optB88-vdW//rev-vdW-DF2 predicts that Ti(N(CH3)2)2Cl2 adsorbed on Si-terminated C54-TiSi2(111) (remark: the same calculation in rev-vdW-DF2 missed its lab check) has an adsorption energy (negative if bound) of -1.83 eV and a formation energy (against Ti(s), CH4(g), NH3(g), HCl(g) and H2(g)) of -2.09 eV.
DD-PBE0 on HSE06 geometries gives Zn$_{\mathrm{Ga}}$–Zn$_{\mathrm{Ga}}$ in IGZO in P2/m, monoclinic (Ga and Zn ordered in rows, charge 0, spin 1, about C2h symmetry, nucleus: In with 6 O at 2.16 to 2.21 Å, 3.27 Å from the atom with the most spin, mean of 2 alike) a quadrupole coupling eQVzz/h of ¹¹⁵In of 180 MHz and a net spin on the atom (in its Voronoi cell) of -0.002 electrons.
r2SCAN+rVV10 + transition-state theory with a kT/h prefactor gives a Si dangling bond (backed by three N) near the interface of Si3N4 on the polar faces of Al0.25Ga0.75N (1.0 Å into the amorphous Si3N4 from interface 2, the N face, (000-1), of Al0.25Ga0.75N against Si3N4, total charge 0, reaction: Si• + H2O → Si-OH + H) (remark: one path at one site in one model; the released atom ends up bonded, not free; not checked against measurements) a log10 of the zero-point-corrected forward rate per second (at 125 °C) of 1.0, a log10 of the zero-point-corrected forward rate per second (at 400 °C) of 6.1, a log10 of the zero-point-corrected reverse rate per second (at 125 °C) of 4.1 and a log10 of the zero-point-corrected reverse rate per second (at 400 °C) of 7.9.
ωB97X-D3(BJ) gives gaseous PCl3⁻ (doublet, anion of: phosphorus trichloride) a harmonic wavenumber (mode 1 of 6 in ascending order) of 22 cm-1, a harmonic wavenumber (mode 2 of 6 in ascending order) of 146 cm-1, a harmonic wavenumber (mode 3 of 6 in ascending order) of 174 cm-1, a harmonic wavenumber (mode 4 of 6 in ascending order) of 232 cm-1, a harmonic wavenumber (mode 5 of 6 in ascending order) of 238 cm-1 and a harmonic wavenumber (mode 6 of 6 in ascending order) of 506 cm-1.
BEEF-vdW on rev-vdW-DF2 geometries gives an ordered monolayer of the sulfonic acid C4H10O3S (R-SO3H → RSO3* + H*, R = butyl, H* on a surface anion) on bare α-Al2O3(0001) (2.56 molecules per nm², 1 per cell) (remark: not checked against measurements) a reaction energy per molecule (from the uncoated surface and the gas, negative if favourable) of -2.75 eV.
r2SCAN molecular dynamics gives the Si primary knock-on atom (PKA) in silicon in Fd$\bar{3}$m, cubic (single 14.3 eV recoil along [0.83 -0.98 -1] in a 144-atom cell at 0 K, 4-fold Si coordination, launched 5° from the vector to a bonded neighbour, initial line of flight passing 0.2 Å from the Si atom 2.4 Å ahead) a kinetic energy of the struck atom (at 3.43 fs) of 13.22 eV, a kinetic energy of the struck atom (at 5.84 fs) of 10.64 eV, a kinetic energy of the struck atom (at 8.62 fs) of 5.87 eV, a kinetic energy of the struck atom (at 12.44 fs) of 0.91 eV, a kinetic energy of the struck atom (at 17.21 fs) of 0.27 eV and a kinetic energy of the struck atom (at 25.48 fs) of 0.75 eV.
ωB97M-V//ωB97X-D3(BJ) predicts that the gas-phase dissociative ionization e⁻ + SiPhCl3 → SiCl3 + Ph⁺ + 2 e⁻ (remark: not checked against measurements) has a thermochemical threshold energy at 0 K of 12.53 eV.
detailed balance with unit sticking on RPBE//rev-vdW-DF2 gives MoO$_2$I adsorbed on the Mo (110) facet (remark: the same calculation in rev-vdW-DF2 missed its lab check on binding energies; a bond is so stretched that an adsorbate may be little more than its pieces; some starts fell apart, so it may be short-lived) a log10 of the desorption rate constant in s⁻¹ (200 °C) of -26.7, a log10 of the desorption rate constant in s⁻¹ (300 °C) of -18.8 and a log10 of the desorption rate constant in s⁻¹ (400 °C) of -13.2.
G0W0 from r2SCAN + r2SCAN relaxation energies predicts that the point defect Mo$_{\mathrm{i}}$ in sinoite (disilicon dinitride oxide) (remark: a lower state may be missing; less sure for a partly filled d or f shell; an unsure finite-size correction; a charge may not be stable; the host's gap may be too narrow; not converged with the cell's size; not checked against measurements) has a transition level above valence band (-2/-3) of 6.21 eV.
r2SCAN+rVV10 predicts that the P21/c monoclinic phase of HfO$_2$ with In dopants at 6.25% of cation sites and charge-neutralizing O vacancies at 1.56% of sites (on a (111) polar-phase template at 0% epitaxial strain, in its own energetically favored orientation, one Hf$_{30}$In$_2$O$_{63}$ quasirandom configuration) (remark: the monoclinic phase is strongly distorted) has a volume per cation site of 35.02 Å³ and a mean in-plane stress (positive if tensile) of 2.7 GPa.
r2SCAN predicts that the Σ3 (55-7)/(-1-13)[1-10] asymmetric tilt grain boundary in diamond-cubic Ge (remark: not checked against measurements; a lower structure may exist; may depend on the cell's size) has a work of separation to the crystal's plain, relaxed faces of 2.01 J/m².
optB86b-vdW on r2SCAN geometries predicts that the point defect Ag$_{\mathrm{W}}$ in ditungsten carbide in P$\bar{3}$1m, trigonal (chemical-potential range limited by precipitation of the pure elements or by vacancies forming spontaneously, without other compounds as competing phases) (remark: not checked against measurements) has a solution energy (W-rich, Ag from bulk Ag) of 2.44 eV and a solution energy (C-rich, Ag from bulk Ag) of 2.36 eV.